PmAgGa3 (space group No. 119)
functional: r²SCAN+rVV10
remark: 4f moments left out
magnetic moment: 0.00 μB per atom

CsCdInTe3 (space group No. 63)
functional: r2SCAN
ΔEf: -0.71 eV per atom

Ba2Rh2In (space group No. 15)
functional: r²SCAN+rVV10
shear elastic modulus: 20 GPa
modulus of elasticity: 54 GPa

Sc2AsS (space group No. 166), temperature: 1800
functional: PET-MAD, by classical dynamics
average linear CTE (300–1800 K, MD with a universal MLIP): 14.5 ppm/°C